First-principles data

Calculations on Pb-substituted SiGe (F-43m, 1.56% Pb occupancy on the Ge site, 3.7×10²⁰ cm⁻³) (ordered alloy, periodically repeated neutral dopants, lattice constants fixed at the undoped r2SCAN values, no SOC) with HSE06 on r²SCAN geometries (remark: this method missed its lab check) yield a calculated change in the band gap on doping (between the host-like band edges) of -0.029 eV. With r²SCAN+rVV10, we obtain for the reaction Nb-O + HBr → Nb-Br + H-O of one molecule with one Nb-O bond in amorphous Nb2O5 (at one 2.01 Å bond picked as typical, with the attacked Nb bonded to 5 O, and the leaving O to 2 Nb at an angle of 141° to the bond, in the product) (remark: a learned potential made the glass; other bonds change too; the molecule splits at another bond first; the attacked bond doesn't fully break) a Bader charge of the attacked Nb of 2.78 e, a Bader charge of the leaving O of -1.24 e, a Bader charge of the molecule's Br of -0.55 e and a Bader charge of the transferred H of 0.65 e. With optB86b-vdW on r²SCAN geometries, we obtain for vacancy-assisted Fe migration in Hf1 N1 (#225) (substitutional on the N site, paired with V_N) (remark: the same calculation in r2SCAN missed its lab check) an activation energy of diffusion at a fixed vacancy concentration of 2.66 eV. Calculations on Si+Sn co-substituted HfO2 with the tetragonal P42/nmc structure (cation-site fractions: 6.25% Si, 6.25% Sn) (unstressed, disorder represented by a single Hf28Si2Sn2O64 quasirandom cell) with HSE06 on r²SCAN+rVV10 geometries (remark: the same calculation in r2SCAN+rVV10 missed its lab check; the polar phase is strongly distorted; the tetragonal cell is distorted, and is tetragonal only on average) yield an energy relative to the polar Pca21 phase of -30.3 meV per formula unit. Calculations on a surface Ti atom (bonded to 8 Si, and to Cl of the adsorbate; 0.1 Å above the adsorbate-free surface's top heavy atom; one of 2 alike) beside intact adsorbed MoOCl4 on clean (001) face of TiSi2 in the C54 structure (surface concentration Γ = 0.64 nm⁻²) with r²SCAN on r²SCAN+rVV10 geometries (remark: the thin slab distorts; the surface is metastable, as it has a lower form; partly dissociated, with a bond stretched by over 18%; at best metastable, as a reacted form is lower; may include a change of magnetic state) yield a Bader charge of Ti (with the core hole, counting its charge) of 0.93 e and a local spin moment of Ti (with the core hole) of 2.09 μB. Calculations on adsorbed atomic Br on the (0001) surface of Ru (P63/mmc) (unreconstructed, with the B step (close-packed, with a triangular microfacet), on the vicinal (01-19) surface with terraces 10.5 Å wide on average, between A and B steps in turn, one Br per 8.1 Å of step, with Br in the terrace's middle, in an hcp hollow, bonded to 3 Ru of the terrace) with RPBE on rescaled PBEsol geometries (remark: not checked against measurements) yield an energy relative to its best terrace site of 0.08 eV. Calculations on 4H-SiC:O (P63mc, 1.56% of C sites, [O] = 7.6×10²⁰ cm⁻³) (charge-neutral periodic doping, quasicubic site bonded to 4 silicon atoms, cell fixed to the undoped r2SCAN lattice, dopant site symmetry m, no spin-orbit interaction) with TASK on r²SCAN geometries (remark: not checked against measurements; another form is close in energy, and other methods may prefer it) yield a shift on doping of the lowest level into which the conduction band edge splits of 0.003 eV, a spectral weight of the lowest level into which the conduction band edge splits of 63 %, a shift on doping of the second-lowest level into which the conduction band edge splits of 0.134 eV, a spectral weight of the second-lowest level into which the conduction band edge splits of 17 %, a shift on doping of the third-lowest level into which the conduction band edge splits of 0.498 eV and a spectral weight of the third-lowest level into which the conduction band edge splits of 10 %. With LAK on r²SCAN geometries, we obtain for an O atom (bonded to 2 Ga and 2 Zn; to 1 In, 1 Ga and 2 Zn without the defect; 2.58 Å from the defect) at an O vacancy holding one H (charge +1; as H on metal; the missing O was bonded to 2 Ga and 1 Zn; nearest metals Ga at 1.7 Å, Zn at 2.1 Å, Ga at 2.8 Å, Zn at 2.9 Å and In at 3.4 Å) in amorphous In-Ga-Zn-O (In:Ga:Zn = 2:1:2) (remark: such values missed their lab check; a learned potential made the glass; includes a lasting rearrangement of the glass) a quadrupole coupling C_Q of ¹⁷O of 3.36 MHz. Calculations on an F atom (in F3Nb; bonded to Nb; one of 3 alike) of the adsorbed product of the step O-H* + O-NbF4* → (O)2NbF3* + HF (earlier: NbF5 monomer binds at O-H and loses F as HF) on amorphous SiO2 with 4.1 OH per nm² (coverage 0.69 per nm²) with PBEsol ΔSCF on r²SCAN+rVV10 geometries (remark: not checked against measurements; one small patch, and a learned potential made the glass; the surface is metastable, as it has a lower form; the product may have lower forms) yield a core-level F 1s binding-energy shift (relative to F bonded to Nb in gaseous NbF5, a mean over 5 such atoms) of -1.93 eV. With transition-state theory on rev-vdW-DF2 on r²SCAN+rVV10 geometries, we obtain for one triplet O2 molecule in amorphous As2Se3 (remark: not checked against measurements; a learned potential made the glass; the search can miss sites where the gas takes an electron or reacts; uncertain by an order of magnitude or more; a real film may be far more permeable; in some cells a lower path may be missing, or the top is approximate, as no saddle converged, or what the saddle joins is unconfirmed, or the barrier is only a lower bound for its path, or one of the path's saddles is unconfirmed, so the barrier may be too low) a log10 of the permeability in mol/(m s Pa) (dilute gas, 25 °C, median over 5 cells) of -24.1, a log10 of the permeability in mol/(m s Pa) (dilute gas, 200 °C, median over 5 cells) of -20.7 and a log10 of the permeability in mol/(m s Pa) (dilute gas, 400 °C, median over 5 cells) of -18.9. Calculations on the reaction Sr* + 2 F* + 2 PEt3(g) → Sr vacancy + SrF2(PEt3)2(g) at a top Sr atom (originally bonded to 7 F) on SrF2(111) (1.29 nm² cell) with r²SCAN+rVV10 (remark: not checked against measurements) yield an overall reaction energy per atom removed of 5.20 eV. Calculations on the etch step *AuF + *F → AuF2(g) (the Au is an adatom, and takes F from the terrace) on Au(111) whose terrace holds 0.9 F atoms per nm² (periodic surface cell, 1.16 nm² in area) with RPBE//r²SCAN+rVV10 (remark: not checked against measurements) yield an activation barrier of 0.26 eV and a reverse barrier (from the adsorbed products) of 0.72 eV. With r²SCAN+rVV10, we obtain for the reaction O(surface) + 2 HF(g) → 2 F(surface) + H2O(g) on fluorinated anatase TiO2(001) (F_term = 4.7 nm⁻²) after exchanging 0.8 O nm⁻² for 2 F each (periodic surface cell, 1.28 nm² in area) (remark: not checked against measurements; a rebuilt layer, which a real surface needn't reach) a mean reaction energy (from zero up to this coverage) of -1.57 eV. Calculations on C1 W1 (#187) (WC-type phase, preloaded to 2 GPa in hydrostatic tension, then stretched along [0001], other stresses kept at their preload values, stress and strain measured from the preloaded state) with r2SCAN (remark: past the first instability in r2SCAN) yield a transverse strain (along [2-1-10], at 27.5% tensile strain) of -3.8 %, a transverse strain (along [2-1-10], at 30% tensile strain) of -4.2 %, a transverse strain (along [2-1-10], at 32.5% tensile strain) of -4.6 % and a transverse strain (along [2-1-10], at 35% tensile strain) of -5.0 %. With RPBE on rescaled r²SCAN geometries, we obtain for Cl(i) in C1 Nb1 (#225) (host C forced off its site and replaced there by Cl, exposed to 1 bar Cl2 gas, compound formation suppressed) (remark: not checked against measurements; the defect's cell may have distorted, which slightly raises its energy; the small cell strains the interstitial, raising its energy) a log10 of the solubility in Cl atoms per host atom (100 °C) of -98.4, a log10 of the solubility in Cl atoms per host atom (400 °C) of -56.1 and a log10 of the solubility in Cl atoms per host atom (800 °C) of -36.4. Calculations on Rh(Ga) in zinc-blende GaSb (atoms exchanged with reservoirs of the pure elements) with HSE06 (remark: an unsure finite-size correction; a hybrid suits this metal reservoir poorly; not checked against measurements) yield a formation energy with Fermi level at valence band top (charge -1) of 1.58 eV.